## CrPt6In (P4/mmm)
MACE-MPA-0 (machine-learned potential) results
VRH shear modulus G: 71.85 GPa
E_VRH: 193.6 GPa
elastic modulus C11: 285.7 GPa
elastic modulus C12: 170.7 GPa
elastic modulus C13: 176.6 GPa
elastic modulus C33: 281.1 GPa

## elpasolite Cs2NaYBr6, -0.8% biaxial strain in the (001) plane
PBEsol results
remark: doubtful
hole effective mass (harmonic mean over directions): 1.280 m0

## Li5PS4Cl2 (Amm2)
LDA results
calculated E_g (direct): 2.632 eV

## BaPdSe2O6 (C2/c)
r2SCAN results
calculated E_g (direct): 2.205 eV

## RhAu3Cu4 (I4/mmm)
r2SCAN results
elastic modulus C33: 178.0 GPa
elastic modulus C44: 86.17 GPa
isotropic Poisson ratio (VRH): 0.376
longitudinal sound velocity v_l (polycrystalline): 4.057 km s⁻¹
shear sound speed (polycrystalline): 1.811 km s⁻¹
Θ_D (elastic): 252.2 K

## RuPtCoAl3 (P4mm), -1.5% biaxial strain in the (001) plane
PBEsol results
total magnetic moment per atom: 0.03 μB per atom

## Ba2Sc2S5 (Ima2), on the lattice of Ba2Lu2S5
B3LYP results
calculated E_g (direct): 2.970 eV

## CH3N3O2S (P-1), +3% uniaxial strain along [001], other dimensions held
LDA results
conduction-band effective mass: 6.57 m0

## Ca4N2BrI (R-3m)
PET-MAD-S 1.6 (machine-learned potential) results
remark: without LO-TO splitting
highest Γ-point phonon frequency: 493 1/cm

## RuCo4Ni (P3m1)
MACE-MPA-0 (machine-learned potential) results
remark: without LO-TO splitting
highest Γ-point phonon frequency: 252 1/cm

## FeO2I (C2/m)
PBEsol results
total magnetic moment per atom: 0.00 μB per atom

## Zr4Rh4SbAs3 (P-43m)
HSE06 results
calculated band-gap energy: 1.61 eV